Computed values

lithium copper vanadate (LiCuVO4) (space group Imma) was studied in r2SCAN, where its energy above the convex hull equals 5 meV per atom, its cohesive energy Ec equals 5.10 eV/atom and its ρ equals 4.34 g/cm3.
CoSbTe3 (space group Pnma) was studied in r2SCAN+rVV10, where its mean energy of the filled tellurium 5s states measured from the Fermi level equals -11.73 eV, its 5p-projected electron count per Te site in the occupied bands equals 4.2 and its mean energy of the filled tellurium 5p states measured from the Fermi level equals -3.46 eV.
PaNI (space group R-3m) was studied in r2SCAN+rVV10, where its average electron effective mass equals 5.20 m_0.
Within r2SCAN+rVV10, C16H12CoO6 (space group P21/c) is found to have an electric field gradient Vzz at Co of -10.5 ×10²¹ V/m², a Co-site field-gradient asymmetry parameter of 0.19, a Co NQCC (absolute value) of 106 MHz and a frequency of the uppermost Co NQR line of 22.7 MHz.
Ca2AlNbO6 (space group I4/m) was studied in r2SCAN, where its formation energy equals -3.27 eV/atom.
Within r2SCAN, RaZn2O3 (space group I4/mmm) is found to have a minimum zinc–oxygen bond distance d_min of 1.98 Å and a minimum radium–oxygen bond distance d_min of 2.82 Å.
Li2BaAsP (space group I4mm) was studied in r2SCAN, where its average electron effective mass equals 0.45 m_0.
Within r2SCAN, Ta5W4Cu (space group P4/mmm) is found to have a Ta 5d contribution to N(EF) in states per eV per Ta atom of 0.74, a W 5d contribution to N(EF) in states per eV per W atom of 0.74 and a Cu 3d contribution to N(EF) in states per eV per Cu atom of 0.34.
InCr5Se8 (space group F-43m) was studied in r2SCAN, where its electric field gradient Vzz at In equals 0.00 ×10²¹ V/m².
Sc2TiMnSi2 (space group P-4m2) was studied in r2SCAN, where its average Bader charge of Sc equals 1.50 e, its average Bader charge of Ti equals 1.13 e, its average Bader charge of Mn equals -0.18 e and its average Bader charge of Si equals -1.98 e.
K2NbSi6O15 (space group P-1) was studied in r2SCAN, where its 3p-projected electron count per K site in the occupied bands equals 6.0, its band center ε_3p − E_VBM of occupied K states equals -14.92 eV, its 4d-projected electron count per Nb site in the occupied bands equals 2.8, its band center ε_4d − E_VBM of occupied Nb states equals -5.12 eV, its 3p-projected electron count per Si site in the occupied bands equals 0.9 and its band center ε_3p − E_VBM of occupied Si states equals -8.31 eV.
K2LaCeO4 (space group P2/m) was studied in r2SCAN+U, where its volume per atom equals 18.3 Å3/atom.
Ti3WIr2 (space group Cmmm) was studied in r2SCAN, where its CIELAB lightness L* equals 84, its a* value equals -2, its colour coordinate b* equals 5 and its metric chroma C*ab equals 5.
Hf2ZrTiN (space group P4/mmm) was studied in r2SCAN, where its electric field gradient Vzz at N equals -1.08 ×10²¹ V/m², its N-site field-gradient asymmetry parameter equals 0.00, its N NQCC (absolute value) equals 0.534 MHz and its frequency of the uppermost N NQR line equals 0.401 MHz.
Ta4Ir5Zn (space group P4/mmm) was studied in r2SCAN, where its minimum iridium–zinc bond distance d_min equals 2.65 Å and its minimum tantalum–iridium bond distance d_min equals 2.72 Å.
CsCaYBr6 (space group P-31c) was studied in r2SCAN+rVV10, where its average electron effective mass equals 8.10 m_0.
C11H17NO4 (space group Cc) was studied in r2SCAN+rVV10 shifted to the HSE06 gap, where its direct absorption onset at α = 1 μm⁻¹ equals 6.30 eV, its calculated absorption onset relative to the band gap equals 0.00 eV, its direct absorption onset at α = 10 μm⁻¹ equals 6.36 eV, its direct absorption coefficient at 589 nm equals 0.00 per μm and its ideal solar cell efficiency η (thickness L = 0.5 μm, direct absorption) equals 0.0 %.
Within r2SCAN, Nb2Co2InBi (space group I-42d) is found to have a 4d-projected electron count per Nb site in the occupied bands of 4.3, a band center ε_4d − E_VBM of occupied Nb states of -1.94 eV, a 3d-projected electron count per Co site in the occupied bands of 7.9, a band center ε_3d − E_VBM of occupied Co states of -1.51 eV, a 5s-projected electron count per In site in the occupied bands of 1.1 and a band center ε_5s − E_VBM of occupied In states of -5.99 eV.
Within r2SCAN+rVV10 shifted to the HSE06 gap, C3H5CdNO2S (space group P212121) is found to have a refractive index n along [100] at λ = 589 nm of 1.94, an index of refraction for b-polarized light (589 nm) of 1.94 and a nc(589 nm) of 1.86.
Within r2SCAN, CuAu3 (space group I4/mmm) is found to have a CIELAB lightness L* of 82, an a* value of 4, a colour coordinate b* of 13 and a metric chroma C*ab of 13.
Cs4Na2BiP (space group P-6m2) was studied in r2SCAN + spin-orbit coupling, where its VB spin splitting equals 0.00 meV and its conduction-band spin splitting equals 0.00 meV.
Zr5Ge3 (space group P63/mcm) was studied in r2SCAN, where its optical reflectivity R at 450 nm equals 51 %, its optical reflectivity R at 550 nm equals 49 %, its optical reflectivity R at 633 nm equals 53 % and its optical reflectivity R at 650 nm equals 54 %.
6H-SrMnO3 (space group P63/mmc) was studied in r2SCAN+U, where its average Bader charge of Sr equals 1.64 e, its average Bader charge of Mn equals 1.99 e and its average Bader charge of O equals -1.21 e.
YAlSn2 (space group P4/mmm) was studied in r2SCAN, where its g(EF) equals 0.40 per eV per atom.